Tl2HgF4 (space group Cmmm) / DFT-HSE06 / theoretical minimum direct energy gap 3.59 eV
thallium calcium bromide (TlCaBr₃) (space group Cmcm, #63) / HSEsol / theoretical minimum direct energy gap 4.59 eV / theoretical band gap with SOC 4.19 eV / ρ_calc 5.07 g cm⁻³ / signed distance to the hull of all other phases (positive above) -11 meV/atom
Tm₂Lu₄S₉ (space group P1, #1) / DFT-HSE06 (remark: 4f levels left out) / theoretical minimum direct energy gap 3.16 eV
Ba₄Lu₂Hf₄O₁₅ (space group P2₁, #4) / DFT-HSE06 / theoretical minimum direct energy gap 5.06 eV / ρ_calc 8.61 g cm⁻³ / signed distance to the hull of all other phases (positive above) 51 meV/atom
Pa2C2Te (space group I4/mmm) / DFT-PBE / theoretical minimum direct energy gap 0.64 eV
NaCu₃S₂ (space group P-42m, #111) / DFT-PBEsol / theoretical minimum direct energy gap 1.44 eV
Mn(NH₂)₂ (space group C2/m, #12) / DFT-r2SCAN / theoretical minimum direct energy gap 2.27 eV
chromium phosphorus tetrasulfide (CrPS₄) (space group C2/m, #12) / DFT-PBE / theoretical minimum direct energy gap 1.33 eV; vs measured: CrPS4 (C2): optical gap 2.0 eV (few-layer flake, direct-type Tauc plot, charge-transfer edge, differential reflectance Tauc plot)
Rb2U3O9 (space group Pmmm) / DFT-HSE06 / theoretical minimum direct energy gap 2.77 eV
KY2CuS4 (space group Cmcm) / DFT-HSE06 / theoretical minimum direct energy gap 2.08 eV
Cs₃BP₂ (space group C2/c, #15) / DFT-PBE / theoretical minimum direct energy gap 1.68 eV
ordered Ga₀.₆Al₀.₄As (space group C2, #5) / DFT-HSE06 / theoretical minimum direct energy gap 1.97 eV; vs measured: Ga0.6Al0.4As (alloy, F-43m): band gap 1.92 eV (film, 296 K, band-edge photoluminescence peak energy, composition by AES)
Hg₂AuTe₂F (space group P2₁, #4) / DFT-HSE06 / theoretical minimum direct energy gap 1.92 eV
K₄Cr₃O₆Br₇ (space group P-1, #2) / DFT-r2SCAN / theoretical minimum direct energy gap 1.51 eV
KTaO₂ (space group P6₃/mmc, #194) / DFT-HSE06 / theoretical minimum direct energy gap 1.93 eV / ρ_calc 8.37 g cm⁻³
GeCl₂F₂ (space group P-43m, #215) / DFT-HSE06 / theoretical minimum direct energy gap 5.59 eV